DFT results

r2SCAN run on Cm(SO4)F (space group Pnma) finished: mean Bader basin volume (Cm) = 16.7 Å³, mean Bader basin volume (S) = 3.5 Å³, mean Bader basin volume (O) = 15.7 Å³, mean Bader basin volume (F) = 16.2 Å³
r2SCAN run on GaSbO4 (space group P2_1/c) finished: electrons per atom (filled shells, Sb 5p) = 1.1, band centre from the valence band top (filled shells, Sb 5p) = -5.16 eV, electrons per atom (filled shells, O 2p) = 5.0, band centre from the valence band top (filled shells, O 2p) = -2.91 eV